Computed values

| Formula | Space group | Method | Result |
|---|---|---|---|
| C<sub>6</sub>H<sub>10</sub>N<sub>4</sub> | P2<sub>1</sub>/c | r²SCAN + SOC | spin splitting of the valence band 0.00 meV; linear-in-k valence-band spin-splitting parameter 0.00 eV Å; conduction-band spin splitting Δ<sub>c</sub> 0.00 meV; linear spin-splitting coefficient of the conduction band 0.00 eV Å |
| CsInCl<sub>4</sub> | I4<sub>1</sub>/a | r²SCAN + SOC | spin splitting of the valence band 0.00 meV; linear-in-k valence-band spin-splitting parameter 0.00 eV Å; conduction-band spin splitting Δ<sub>c</sub> 0.00 meV; linear spin-splitting coefficient of the conduction band 0.00 eV Å |
| C<sub>12</sub>H<sub>10</sub>Cl<sub>2</sub>Cu<sub>2</sub>N<sub>2</sub> | P2<sub>1</sub>/c | r²SCAN + SOC | spin splitting of the valence band 0.00 meV; linear-in-k valence-band spin-splitting parameter 0.00 eV Å; conduction-band spin splitting Δ<sub>c</sub> 0.00 meV; linear spin-splitting coefficient of the conduction band 0.00 eV Å |
| Li<sub>2</sub>CuSbS<sub>4</sub> | I-42m | r²SCAN + SOC | spin splitting of the valence band 0.00 meV; conduction-band spin splitting Δ<sub>c</sub> 0.00 meV |